When an In atom (neighbours O at 2.01, 2.08, 2.09 and 2.11 Å; nearest metal Zn at 3.02 Å; 3.68 Å from the defect) at interstitial H (charge 0; as H on metal; nearest metals Zn at 1.8 Å, Ga at 3.1 Å, Zn at 3.2 Å, In at 3.2 Å and In at 3.3 Å) in low-density amorphous InGaZnO₄ (5.24 g/cm³) is calculated with HSE06 on r²SCAN geometries (remark: a learned potential made the glass; this form is never the stable one in HSE06), the s-orbital spin population in the atom's PAW sphere is 0.000 electrons, the p contribution to the atom's net spin in its projector augmented-wave (PAW) sphere is 0.000 electrons and the d-projected spin population within the atomic PAW sphere is 0.000 electrons. We ran LAK on r²SCAN geometries on an In atom (neighbours O at 2.06, 2.15, 2.15 and 2.35 Å; H at 1.86 Å; nearest metal Ga at 2.92 Å; 1.86 Å from the defect) at an O vacancy holding one H (charge 0; as H on metal; the missing O was bonded to 2 In and 1 Ga; nearest metals Zn at 1.7 Å, Ga at 1.9 Å, In at 2.4 Å, In at 2.5 Å and In at 3.8 Å) in amorphous mixed oxide of indium, gallium and zinc in the atomic proportions 1:2:1 (remark: a learned potential made the glass; it may ionize in a larger cell; this form is never the stable one in HSE06) and found that its s-orbital spin population in the atom's PAW sphere is 0.064 electrons, its p contribution to the atom's net spin in its projector augmented-wave (PAW) sphere is 0.053 electrons and its d-projected spin population within the atomic PAW sphere is 0.005 electrons. We ran HSE06 on r²SCAN geometries on a Ga atom (neighbours O at 1.80, 1.84 and 1.87 Å; nearest metal Ga at 2.94 Å; 1.86 Å from the defect) with the most spin in its sphere at an O vacancy (charge +1; the missing O was bonded to 1 In and 2 Ga; nearest metals Ga at 1.8 Å, Ga at 1.9 Å, In at 2.2 Å, Ga at 3.0 Å and Ga at 3.2 Å) in amorphous mixed oxide of indium, gallium and zinc in the atomic proportions 1:4:1 (remark: a learned potential made the glass; this form is never the stable one in HSE06) and found that its s-orbital spin population in the atom's PAW sphere is 0.060 electrons, its p contribution to the atom's net spin in its projector augmented-wave (PAW) sphere is 0.089 electrons and its d-projected spin population within the atomic PAW sphere is 0.016 electrons. We ran LAK on r²SCAN geometries on an In atom (neighbours O at 2.15, 2.20, 2.20 and 2.30 Å; nearest metal Zn at 2.64 Å; 3.83 Å from the defect) with the most spin in its sphere at an O vacancy (charge +1; the missing O was bonded to 3 In and 1 Zn; nearest metals In at 2.3 Å, In at 2.4 Å, Zn at 2.5 Å, In at 2.8 Å and Ga at 3.0 Å) in amorphous mixed oxide of indium, gallium and zinc in the atomic proportions 2:1:3 (remark: a learned potential made the glass; this form is never the stable one in HSE06) and found that its s-orbital spin population in the atom's PAW sphere is 0.163 electrons, its p contribution to the atom's net spin in its projector augmented-wave (PAW) sphere is 0.113 electrons and its d-projected spin population within the atomic PAW sphere is -0.002 electrons. When an H atom (neighbours Zn at 1.63 Å (which has 3 O), Zn at 1.87 Å (4 O), In at 2.42 Å (5 O); nearest O at 2.20 and 2.65 Å) at interstitial H (charge 0; as H on metal; nearest metals Zn at 1.6 Å, Zn at 1.9 Å, In at 2.4 Å, Zn at 3.1 Å and Zn at 3.2 Å) in indium zinc oxide (amorphous, 1 In per 1 Zn) is calculated with HSE06 on r²SCAN geometries (remark: a learned potential made the glass; the structure isn't a minimum in HSE06; this form is never the stable one in HSE06), the s-orbital spin population in the atom's PAW sphere is 0.161 electrons. When an In atom (neighbours O at 2.07, 2.08, 2.18, 2.19 and 2.23 Å; nearest metal Zn at 2.98 Å; 4.87 Å from the defect) at an O vacancy (charge +1; the missing O was bonded to 4 Zn; nearest metals Zn at 2.0 Å, Zn at 2.1 Å, Zn at 2.2 Å, Zn at 3.2 Å and Zn at 3.3 Å) in amorphous mixed oxide of indium, gallium and zinc in the atomic proportions 1:1:4 is calculated with LAK on r²SCAN geometries (remark: a learned potential made the glass; this form is never the stable one in HSE06), the s-orbital spin population in the atom's PAW sphere is 0.002 electrons, the p contribution to the atom's net spin in its projector augmented-wave (PAW) sphere is 0.001 electrons and the d-projected spin population within the atomic PAW sphere is 0.001 electrons. We ran HSE06 on r²SCAN geometries on a Ga atom (neighbours O at 1.84, 1.84 and 1.88 Å; nearest metal Zn at 2.80 Å; 4.36 Å from the defect) with the most spin in its sphere at an O vacancy holding one H (charge 0; as H on metal; the missing O was bonded to 1 Ga and 3 Zn; nearest metals Zn at 1.7 Å, Zn at 2.0 Å, Ga at 2.2 Å, Zn at 2.3 Å and Ga at 3.3 Å) in gallium zinc oxide (amorphous, 1 Ga per 1 Zn) (remark: a learned potential made the glass; this form is never the stable one in HSE06) and found that its s-orbital spin population in the atom's PAW sphere is 0.111 electrons, its p contribution to the atom's net spin in its projector augmented-wave (PAW) sphere is 0.123 electrons and its d-projected spin population within the atomic PAW sphere is 0.007 electrons. We ran LAK on r²SCAN geometries on a Zn atom (neighbours O at 1.95, 1.98, 2.01 and 2.34 Å; nearest metal Zn at 2.79 Å; 2.11 Å from the defect) at an O vacancy (charge +1; the missing O was bonded to 1 In and 3 Zn; nearest metals In at 1.9 Å, Zn at 2.0 Å, Zn at 2.1 Å, Zn at 2.3 Å and Zn at 3.4 Å) in indium zinc oxide (amorphous, 1 In per 3 Zn) (remark: a learned potential made the glass; it may ionize in a larger cell; this form is never the stable one in HSE06) and found that its s-orbital spin population in the atom's PAW sphere is 0.008 electrons, its p contribution to the atom's net spin in its projector augmented-wave (PAW) sphere is 0.007 electrons and its d-projected spin population within the atomic PAW sphere is 0.005 electrons. We ran r2SCAN meta-GGA on an O atom (neighbours Ga at 1.84 Å (which has 3 O), Ga at 1.88 Å (4 O), In at 2.20 Å (5 O); 2.05 Å from the defect) at an O vacancy (charge +1; the missing O was bonded to 1 In and 2 Ga; nearest metals Ga at 1.5 Å, Ga at 2.0 Å, In at 2.5 Å, Ga at 3.3 Å and Ga at 3.6 Å) in indium gallium oxide (amorphous, 1 In per 5 Ga) (remark: a learned potential made the glass; this form is never the stable one in HSE06) and found that its s-orbital spin population in the atom's PAW sphere is 0.007 electrons and its p contribution to the atom's net spin in its projector augmented-wave (PAW) sphere is 0.075 electrons. When a Zn atom (neighbours O at 1.84, 1.93 and 1.95 Å; nearest metal Zn at 2.82 Å; 2.22 Å from the defect) at an O vacancy (charge +1; the missing O was bonded to 1 In, 1 Ga and 2 Zn; nearest metals In at 1.8 Å, Zn at 2.2 Å, Zn at 2.6 Å, Ga at 3.0 Å and Ga at 3.6 Å) in amorphous mixed oxide of indium, gallium and zinc in the atomic proportions 3:1:2 is calculated with HSE06 on r²SCAN geometries (remark: a learned potential made the glass; this form is never the stable one in HSE06), the s-orbital spin population in the atom's PAW sphere is 0.005 electrons, the p contribution to the atom's net spin in its projector augmented-wave (PAW) sphere is 0.012 electrons and the d-projected spin population within the atomic PAW sphere is 0.008 electrons. When an O atom (neighbours Ga at 1.82 Å (which has 3 O), Ga at 1.87 Å (5 O), Ga at 1.89 Å (5 O); 3.2 Å from the defect) at an O vacancy (charge +1; the missing O was bonded to 3 Ga; nearest metals Ga at 1.8 Å, Ga at 1.9 Å, Ga at 2.2 Å, Ga at 3.4 Å and Ga at 3.5 Å) in a-Ga₂O₃ is calculated with r2SCAN meta-GGA (remark: a learned potential made the glass; this form is never the stable one in HSE06), the s-orbital spin population in the atom's PAW sphere is 0.005 electrons and the p contribution to the atom's net spin in its projector augmented-wave (PAW) sphere is 0.038 electrons. We ran r2SCAN meta-GGA on an O atom (neighbours Ga at 1.87 Å (which has 4 O), Ga at 1.88 Å (3 O), Ga at 2.05 Å (5 O); 3.03 Å from the defect) at an O vacancy (charge +1; the missing O was bonded to 2 Ga; nearest metals Ga at 1.7 Å, Ga at 1.9 Å, Ga at 2.6 Å, In at 3.3 Å and In at 3.6 Å) in indium gallium oxide (amorphous, 1 In per 2 Ga) (remark: a learned potential made the glass; this form is never the stable one in HSE06) and found that its s-orbital spin population in the atom's PAW sphere is 0.004 electrons and its p contribution to the atom's net spin in its projector augmented-wave (PAW) sphere is 0.077 electrons. We ran r2SCAN meta-GGA on an O atom (neighbours Ga at 1.84 Å (which has 4 O), In at 2.10 Å (5 O), Zn at 2.13 Å (4 O); 2.56 Å from the defect) at interstitial H (charge 0; as H on metal; nearest metals Zn at 1.9 Å, Zn at 2.5 Å, Ga at 2.5 Å, Zn at 2.7 Å and Ga at 3.0 Å) in amorphous mixed oxide of indium, gallium and zinc in the atomic proportions 1:3:2 (remark: a learned potential made the glass; the structure isn't a minimum in HSE06; this form is never the stable one in HSE06) and found that its s-orbital spin population in the atom's PAW sphere is 0.004 electrons and its p contribution to the atom's net spin in its projector augmented-wave (PAW) sphere is 0.062 electrons. When an In atom (neighbours O at 2.08, 2.13, 2.14, 2.25, 2.27 and 2.33 Å; nearest metal Ga at 3.18 Å; 4.26 Å from the defect) at an O vacancy holding one H (charge 0; as H on metal; the missing O was bonded to 1 In and 2 Ga; nearest metals In at 1.8 Å, Ga at 1.9 Å, Ga at 2.4 Å, Zn at 2.8 Å and In at 3.0 Å) in amorphous In-Ga-Zn oxide (In:Ga:Zn = 2:3:1) is calculated with r2SCAN meta-GGA (remark: a learned potential made the glass; this form is never the stable one in HSE06), the s-orbital spin population in the atom's PAW sphere is 0.002 electrons, the p contribution to the atom's net spin in its projector augmented-wave (PAW) sphere is 0.002 electrons and the d-projected spin population within the atomic PAW sphere is 0.001 electrons. When a Zn atom (neighbours O at 2.03, 2.04, 2.11, 2.20 and 2.35 Å; H at 1.77 Å; nearest metal Zn at 2.84 Å; 1.77 Å from the defect) at an O vacancy holding one H (charge 0; as H on metal; the missing O was bonded to 1 In, 2 Ga and 1 Zn; nearest metals In at 1.8 Å, Ga at 2.0 Å, Zn at 2.2 Å, Ga at 2.5 Å and Ga at 3.5 Å) in amorphous mixed oxide of indium, gallium and zinc in the atomic proportions 3:2:1 is calculated with LAK on r²SCAN geometries (remark: a learned potential made the glass; it may ionize in a larger cell; this form is never the stable one in HSE06), the s-orbital spin population in the atom's PAW sphere is 0.019 electrons, the p contribution to the atom's net spin in its projector augmented-wave (PAW) sphere is 0.024 electrons and the d-projected spin population within the atomic PAW sphere is 0.016 electrons. We ran LAK on r²SCAN geometries on an O atom (neighbours Zn at 1.96 Å (which has 4 O), Zn at 1.97 Å (4 O), Zn at 1.98 Å (4 O), Zn at 2.10 Å (4 O); 2.47 Å from the defect) at interstitial H (charge 0; as H on metal; nearest metals Zn at 1.7 Å, In at 2.3 Å, Zn at 2.5 Å, Ga at 2.6 Å and Ga at 3.2 Å) in amorphous In-Ga-Zn oxide (In:Ga:Zn = 1:3:6) (remark: a learned potential made the glass; the structure isn't a minimum in HSE06; this form is never the stable one in HSE06) and found that its s-orbital spin population in the atom's PAW sphere is 0.004 electrons and its p contribution to the atom's net spin in its projector augmented-wave (PAW) sphere is 0.073 electrons. When an In atom (neighbours O at 2.07, 2.16, 2.18, 2.23 and 2.27 Å; nearest metal In at 3.19 Å; 2.17 Å from the defect) at an O vacancy (charge +1; the missing O was bonded to 4 In; nearest metals In at 2.2 Å, In at 2.2 Å, In at 2.3 Å, In at 2.7 Å and In at 3.8 Å) in amorphous In-Ga-Zn oxide (In:Ga:Zn = 4:1:1) is calculated with r2SCAN meta-GGA (remark: a learned potential made the glass; it may ionize in a larger cell; this form is never the stable one in HSE06), the s-orbital spin population in the atom's PAW sphere is 0.025 electrons, the p contribution to the atom's net spin in its projector augmented-wave (PAW) sphere is 0.014 electrons and the d-projected spin population within the atomic PAW sphere is 0.003 electrons. When a Ga atom (neighbours O at 1.91, 1.92, 2.00 and 2.02 Å; nearest metal Ga at 2.87 Å; 1.79 Å from the defect) with the most spin in its sphere at an O vacancy (charge +1; the missing O was bonded to 2 Ga and 1 Zn; nearest metals Ga at 1.8 Å, Ga at 2.1 Å, Zn at 2.4 Å, Ga at 2.8 Å and Ga at 3.2 Å) in amorphous Ga-Zn oxide (Ga:Zn = 5:1) is calculated with LAK on r²SCAN geometries (remark: a learned potential made the glass; this form is never the stable one in HSE06), the s-orbital spin population in the atom's PAW sphere is 0.125 electrons, the p contribution to the atom's net spin in its projector augmented-wave (PAW) sphere is 0.066 electrons and the d-projected spin population within the atomic PAW sphere is 0.004 electrons. When an O atom (neighbours In at 2.16 Å (which has 6 O), In at 2.17 Å (5 O), In at 2.30 Å (5 O), In at 2.34 Å (6 O); 3.08 Å from the defect) at an O vacancy (charge +1; the missing O was bonded to 1 In and 2 Zn; nearest metals Zn at 1.8 Å, In at 2.0 Å, Zn at 2.3 Å, In at 3.1 Å and In at 3.6 Å) in amorphous In-Zn oxide (In:Zn = 5:1) is calculated with HSE06 on r²SCAN geometries (remark: a learned potential made the glass; it may ionize in a larger cell; this form is never the stable one in HSE06), the s-orbital spin population in the atom's PAW sphere is 0.006 electrons and the p contribution to the atom's net spin in its projector augmented-wave (PAW) sphere is 0.039 electrons. When an In atom (neighbours O at 2.14, 2.14, 2.15 and 2.16 Å; nearest metal In at 3.15 Å; 1.99 Å from the defect) with the most spin in its sphere at an O vacancy (charge +1; the missing O was bonded to 4 In; nearest metals In at 2.0 Å, In at 2.3 Å, In at 2.4 Å, In at 2.6 Å and In at 3.7 Å) in amorphous mixed oxide of indium, gallium and zinc in the atomic proportions 5:1:3 is calculated with HSE06 on r²SCAN geometries (remark: a learned potential made the glass; it may ionize in a larger cell; this form is never the stable one in HSE06), the s-orbital spin population in the atom's PAW sphere is 0.127 electrons, the p contribution to the atom's net spin in its projector augmented-wave (PAW) sphere is 0.089 electrons and the d-projected spin population within the atomic PAW sphere is 0.005 electrons. When a Ga atom (neighbours O at 1.80, 1.80 and 1.86 Å; nearest metal Ga at 3.04 Å; 1.74 Å from the defect) at an O vacancy (charge +1; the missing O was bonded to 2 In and 1 Ga; nearest metals Ga at 1.7 Å, In at 2.0 Å, In at 2.1 Å, In at 3.1 Å and Ga at 3.2 Å) in amorphous In-Ga-Zn oxide (In:Ga:Zn = 4:2:3) is calculated with LAK on r²SCAN geometries (remark: a learned potential made the glass; this form is never the stable one in HSE06), the s-orbital spin population in the atom's PAW sphere is 0.029 electrons, the p contribution to the atom's net spin in its projector augmented-wave (PAW) sphere is 0.043 electrons and the d-projected spin population within the atomic PAW sphere is 0.010 electrons. When a Ga atom (neighbours O at 1.84, 1.86 and 1.88 Å; nearest metal Zn at 2.62 Å; 2.4 Å from the defect) with the most spin in its sphere at an O vacancy holding one H (charge 0; as H on metal; the missing O was bonded to 2 Ga and 1 Zn; nearest metals Zn at 1.8 Å, Ga at 1.8 Å, Ga at 2.4 Å, Ga at 3.0 Å and Ga at 3.3 Å) in amorphous Ga-Zn oxide (Ga:Zn = 2:1) is calculated with r2SCAN meta-GGA (remark: a learned potential made the glass; this form is never the stable one in HSE06), the s-orbital spin population in the atom's PAW sphere is 0.087 electrons, the p contribution to the atom's net spin in its projector augmented-wave (PAW) sphere is 0.091 electrons and the d-projected spin population within the atomic PAW sphere is 0.015 electrons. We ran HSE06 on r²SCAN geometries on a Zn atom (neighbours O at 1.94, 1.98, 2.06 and 2.17 Å; nearest metal Zn at 2.72 Å; 5.45 Å from the defect) at an O vacancy holding one H (charge 0; as H on metal; the missing O was bonded to 1 Ga and 3 Zn; nearest metals Zn at 1.7 Å, Zn at 1.9 Å, Zn at 2.3 Å, Ga at 2.7 Å and Zn at 3.3 Å) in gallium zinc oxide (amorphous, 1 Ga per 2 Zn) (remark: a learned potential made the glass; this form is never the stable one in HSE06) and found that its s-orbital spin population in the atom's PAW sphere is 0.005 electrons, its p contribution to the atom's net spin in its projector augmented-wave (PAW) sphere is 0.004 electrons and its d-projected spin population within the atomic PAW sphere is 0.001 electrons. When an In atom (neighbours O at 2.10, 2.13, 2.15, 2.24 and 2.32 Å; nearest metal Ga at 3.04 Å; 2.23 Å from the defect) with the most spin in its sphere at an O vacancy (charge +1; the missing O was bonded to 2 In and 2 Zn; nearest metals Zn at 2.2 Å, In at 2.2 Å, In at 2.3 Å, Zn at 2.5 Å and Zn at 3.5 Å) in amorphous mixed oxide of indium, gallium and zinc in the atomic proportions 2:1:1 is calculated with HSE06 on r²SCAN geometries (remark: a learned potential made the glass; it may ionize in a larger cell; this form is never the stable one in HSE06), the s-orbital spin population in the atom's PAW sphere is 0.050 electrons, the p contribution to the atom's net spin in its projector augmented-wave (PAW) sphere is 0.024 electrons and the d-projected spin population within the atomic PAW sphere is 0.006 electrons.